Simulation summary

r2SCAN meta-GGA gives TaW3Mo8 (space group Immm) an E_form of -0.1 eV atom⁻¹.
HSE06 hybrid DFT predicts that Mo5V4 (space group I4/mmm, no. 139) (remark: doubtful: it includes the strain energy of another functional's geometry) has an E_form of -0.1 eV atom⁻¹.
r2SCAN+rVV10 predicts that Nb2PtTe6 (space group C2/m, no. 12) has an E_form of -0.5 eV atom⁻¹.
DFT (PBEsol) predicts that NbRh (space group P2/m) has an E_form of -0.4 eV atom⁻¹.